r²SCAN+U run on MoO(PO4) (space group Cc) finished: separation of the two highest valence bands in the VBM spin channel = 0.00 eV
r²SCAN run on SmMnSbO (space group P4/nmm) finished: separation of the two highest valence bands in the VBM spin channel = 0.00 eV
r²SCAN+rVV10 run on sodium bismuth tin bromide (Na2BiSnBr8) (space group P2/m) finished: separation of the two highest valence bands in the VBM spin channel = 0.96 eV
r²SCAN run on rubidium mercury neptunium oxide (Rb2HgNp3O12) (space group C2/m) finished: separation of the two highest valence bands in the VBM spin channel = 0.42 eV, E_VBM − E_VBM(opposite spin) = 0.37 eV
r²SCAN+U+rVV10 run on iron indium bromide (Fe2InBr8) (space group Cm) finished: separation of the two highest valence bands in the VBM spin channel = 0.09 eV
r²SCAN+U run on Cr2Ti3Sn(PO4)6 (space group P1) finished: separation of the two highest valence bands in the VBM spin channel = 0.47 eV, E_VBM − E_VBM(opposite spin) = 0.10 eV
r²SCAN+U run on magnesium iron tantalum oxide (Mg2FeTaO6) (space group P21/m) finished: separation of the two highest valence bands in the VBM spin channel = 0.00 eV
r²SCAN+U run on calcium actinium cobalt oxide (CaAc2CoO6) (space group P21/c) finished: separation of the two highest valence bands in the VBM spin channel = 0.00 eV